Calculated properties

YMgPd4Sn2 (R-3m, #166) by r²SCAN -> bulk modulus 114 GPa
Eu3Al2P4 (C2/c, #15) by r²SCAN -> energy of formation -1.20 eV per atom
Mn2NbSe6 (C2/m, #12) by r2SCAN+rVV10 -> elastic constant (C11) 43.2 GPa, elastic constant (C12) 13.2 GPa, elastic constant (C13) 29.8 GPa, elastic constant (C22) 103 GPa, elastic constant (C23) 23.0 GPa, elastic constant (C33) 74.4 GPa
CsBaTiF6 (Imma, #74) by r2SCAN+U -> effective density of valence states at 300 K 1e+21 per cm³, distance to the next valence band of its spin 0.00 eV
Cd3SnS2F6 (C2/m, #12) by HSE -> calculated band gap 3.02 eV
CaMg30FeO32 (P4/mmm, #123) by r2SCAN+U -> net moment 0.06 μB per atom
CuUF6 (P-1, #2) by HSE -> calculated band gap 2.07 eV
C16H14BrNO4 (P2_1, #4) by r2SCAN + SOC -> valence spin splitting 5 meV, conduction spin splitting 0.00 meV
BaPd2Sb2 (I4/mmm, #139) by r2SCAN+rVV10 -> absorption of a small sphere in water (400 to 700 nm) 22 μm²/μm³, absorption of a small sphere in water (700 to 1350 nm) 9.6 μm²/μm³
CsP7 (Pbcm, #57) by r2SCAN+rVV10 -> gap slope with pressure -110 meV/GPa, calculated gap slope with log volume 1.88 eV, calculated least direct gap slope with log volume 1.78 eV, hydrostatic bulk modulus 17.1 GPa
C3H5AgOS2 (P2_1/c, #14) by HSE -> calculated band gap 2.79 eV
Li2YPuTe4 (P2/m, #10) by r2SCAN+rVV10 -> calculated least direct gap 0.81 eV, calculated band gap with spin-orbit coupling 0.58 eV
SrCo2Zn9 (I4_1/amd, #141) by r²SCAN -> states at the Fermi level per eV per atom of its element (Sr 4d) 0.60, states at the Fermi level per eV per atom of its element (Co 3d) 1.03, states at the Fermi level per eV per atom of its element (Zn 3d) 0.010
La3Pt2Ga3 (Cmcm) by r²SCAN -> reflectance (450 nm) 40 %, reflectance (550 nm) 49 %, reflectance (633 nm) 61 %, reflectance (650 nm) 62 %
diamminedichloroplatinum(II) (P-1, #2) by r2SCAN+rVV10 shifted to the HSE06 gap -> refractive index at long wavelengths 1.86, electronic permittivity 3.46, refractive index at 589 nm 1.90, birefringence at long wavelengths 0.056, birefringence at 589 nm 0.055, Abbe number 31 [measured: refractive index = 1.745 (single crystal, least principal value, isomer with NH3 trans to Cl)]
IrAuSb4 (P2_1/c, #14) by HSE -> calculated band gap 0.00 eV
TiPt2Zn2 (Cmmm, #65) by r²SCAN -> field gradient Vzz (Ti) 1.17 ×10²¹ V/m², field gradient's asymmetry (Ti) 0.81, quadrupole coupling size (Ti) 6.98 MHz, highest NQR line (Ti) 1.39 MHz, field gradient Vzz (Zn) -2.67 ×10²¹ V/m², field gradient's asymmetry (Zn) 0.50
Ti10BBi6 (P-31m, #162) by r²SCAN -> electrons per atom (filled shells, Ti 3d) 3.0, band centre from the Fermi level (filled shells, Ti 3d) -1.63 eV, electrons per atom (filled shells, B 2p) 2.7, band centre from the Fermi level (filled shells, B 2p) -2.62 eV, electrons per atom (filled shells, Bi 6s) 1.6, band centre from the Fermi level (filled shells, Bi 6s) -12.10 eV
KRuInH6 (P312) by r²SCAN -> volume 12.9 Å³ per atom
SrCa6Ni2 (Immm, #71) by r²SCAN -> mean Bader basin volume (Sr) 48.2 Å³, mean Bader basin volume (Ca) 25.6 Å³, mean Bader basin volume (Ni) 50.3 Å³
calcium pentafluoroaluminate (P2_12_12_1, #19) by r²SCAN -> mean electron mass 0.55 electron masses
Ca2AgIn (Fm-3m) by r²SCAN -> reflectance (450 nm) 52 %, reflectance (550 nm) 33 %, reflectance (633 nm) 41 %, reflectance (650 nm) 48 %
Zr6MnRu5 (Immm, #71) by r²SCAN -> unscreened plasma energy of free electrons 4.64 eV, least unscreened plasma energy over polarisations 4.53 eV, lowest plasmon 11.56 eV, sunlight absorbed by an opaque piece 45 %, daylight through a 10 nm film 17 %, width of hyperbolic range 0.00 eV
CsDy(SeO4)2 (P-3) by r²SCAN -> electron mass (in the ab plane) 0.59 m_e, electron mass (along c) 0.71 m_e
MgPd6P (R-3, #148) by r²SCAN -> nearest neighbours (Pd–P) 2.24 Å, nearest neighbours (Mg–Pd) 2.83 Å
CaSn2Bi2 (R-3m, #166) by r2SCAN+rVV10 -> states at the Fermi level 0.067 per eV per atom
TiPtZn (P-3m1, #164) by r²SCAN -> interband ε2 (3 eV) 9.4, interband ε2 (5 eV) 12
Zr2MnIn (Pmma) by r²SCAN (remark: With all its spins parallel, the crystal lies 13 meV per spin above this order in r2SCAN, which is far less than in the model. So its spins don't follow the model, and none of these values can be relied on) -> mean spins with what they induce (Mn) 2.95 μB
Mg6CrN5 (P6_3/mcm, #193) by HSE -> calculated band gap 2.15 eV
Au4Zn2In (Cmcm, #63) by r²SCAN -> width of hyperbolic range 0.00 eV, mean interband ε2 from 800 to 2500 nm 55
CaScMo2O8 (I-4) by r2SCAN+U -> density 4.74 g/cm³
TiGaAl2 (P4/mmm, #123) by r²SCAN -> states at the Fermi level 0.56 per eV per atom